{"formula": "clean molybdenum (110) surface", "case": "reaction Mo(CO)6 → Mo(CO)5* + CO* at a full inhibitor layer of 1,3-dimethylimidazol-2-ylidene (bound by IMe → C5H7N2* + ½ H2; 2.6 per nm²), simulation cell cross-section 1.54 nm²", "xc": "r2SCAN+rVV10", "remark": "an unconfirmed saddle; the inhibitors move aside, over an unknown barrier", "q_Bader of the reacting C atom at the transition state [e]": 0.20}
{"formula": "bare Ru(0001)", "case": "reaction Ru(tmm)(CO)3 → Ru(tmm)(CO)2* + CO* (Ru(tmm)(CO)3 = tricarbonyl(trimethylenemethane)ruthenium) at a full inhibitor layer of C6H6 (bound by C6H6 → C6H6*; 2.5 per nm²), less one molecule per cell,, 1.57 nm² cell", "xc": "r2SCAN+rVV10", "q_Bader of the reacting C atom at the transition state [e]": 0.43}
{"formula": "amorphous SiO2 with 4.1 OH per nm²", "case": "reaction [C5H12O2Si]H* + RuO4 → [C5H12O2Si]ORuO2(OH)* at a full inhibitor layer of trimethoxy(propyl)silane (bound by Si(nPr)(OMe)3 + H* → SiC5H13O2* + CH4O; 2.8 per nm²), 1.45 nm² cell", "xc": "r2SCAN+rVV10", "remark": "an unconfirmed saddle; one patch of a glass that a learned potential made; the slab has a lower form", "q_Bader of the reacting C atom at the transition state [e]": -0.07, "q_Bader of the reacting H atom at the transition state [e]": 0.40}
{"formula": "otherwise H-covered 4H-SiC(000-1) with bilayer steps", "case": "reaction SiH3CH3(g) → SiH2CH3* + H* (dissociative adsorption; SiH2CH3 goes to the C atom and H to the Si atom) at an atom of a step's edge and the lower terrace's nearest (bare Si and bare C), 2.62 nm² cell", "xc": "r2SCAN+rVV10", "remark": "the saddle may be that of another motion", "Bader charge of reacting C (TS) [e]": -2.79, "Bader charge of reacting H (TS) [e]": -0.76}
{"formula": "clean cobalt (0001) surface", "case": "reaction MoCp2H2 → C10H11Mo* + H* (by C-H scission; MoCp2H2 = bis(cyclopentadienyl)dihydridomolybdenum), simulation cell cross-section 0.84 nm²", "xc": "r2SCAN+rVV10", "q_Bader of the reacting C atom at the transition state [e]": -0.31, "q_Bader of the reacting H atom at the transition state [e]": -0.09}
{"formula": "clean tungsten (110) surface", "case": "reaction HfCp(NMe2)3 → C11H22HfN3* + H* (by C-H scission; HfCp(NMe2)3 = (cyclopentadienyl)tris(dimethylamido)hafnium) at a full inhibitor layer of bis(dimethylamino)dimethylsilane (bound by SiMe2(NMe2)2 → SiC4H12N* + C2H6N*; 1.3 per nm²), simulation cell cross-section 1.48 nm²", "xc": "r2SCAN+rVV10", "remark": "the inhibitors move aside, over an unknown barrier", "q_Bader of the reacting C atom at the transition state [e]": -0.35, "q_Bader of the reacting H atom at the transition state [e]": -0.12}
{"formula": "amorphous TiO2 with 4.1 OH per nm²", "case": "reaction O-[C6H11]* + MoO2Cl2 → O-MoOCl2(O[C6H11])* at a full inhibitor layer of 3-hexyne (bound by hexyne + H* → C6H11*; 2.7 per nm²), less one molecule per cell,, 1.46 nm² cell", "xc": "r2SCAN+rVV10", "remark": "one patch of a glass that a learned potential made", "q_Bader of the reacting C atom at the transition state [e]": 0.60, "q_Bader of the reacting Mo atom at the transition state [e]": 2.35}
{"formula": "clean TiN(100)", "case": "reaction Et2S → C2H5S* + C2H5* (Et2S = diethyl sulfide), simulation cell cross-section 1.16 nm²", "xc": "r2SCAN+rVV10", "q_Bader of the reacting C atom at the transition state [e]": -0.10, "q_Bader of the reacting S atom at the transition state [e]": -0.41}